Calculated properties

r2SCAN+rVV10 gives the (213) surface of Ag2CuSbTe4 (I-42m) a γ_surf of 0.4 J m-2.
r²SCAN gives the (10-11) surface of HfTa3C2 (P-3m1) a γ_surf of 2.6 J m-2.
r2SCAN+rVV10 gives the (01-12) surface of ErAgTe2 (P3m1) a γ_surf of 0.4 J m-2.
r²SCAN gives La2O4Zn(001) surface (#62) a γ_surf of 0.9 J m-2.
r²SCAN predicts that the (100) surface of Hg6Tl (P4/mmm) has a γ_surf of 0.2 J m-2.
r²SCAN gives Ag2GeHgS4(110) surface (#121) a γ_surf of 0.4 J m-2.
r²SCAN predicts that the (010) surface of CaSn2O3 (Pnma) has a γ_surf of 0.1 J m-2.
r²SCAN gives the (11-20) surface of SrSb4O11 (P6322) a γ_surf of 1.3 J m-2.
r2SCAN+rVV10 gives Ge2O7Sr2Zn melilite(101) surface a γ_surf of 1.0 J m-2.
r2SCAN+rVV10 predicts that cesium silver antimony bromide double perovskite(210) surface (remark: perhaps lowered by a distortion) has a γ_surf of 0.3 J m-2.
r²SCAN gives the (20-21) surface of HoPdZn (P-62m) a γ_surf of 1.3 J m-2.
r²SCAN predicts that Al2Ge2O7(11-1) surface (#15) has a γ_surf of 1.2 J m-2.